Calculated properties

## Cs₃La₃Te₅S (space group Cm)
HSE06 hybrid DFT results
remark: doubtful: it includes the strain energy of another functional's geometry
E_mix (ref. CsLaTe₂ and CsLaS₂, both R3m): 9.109 meV atom⁻¹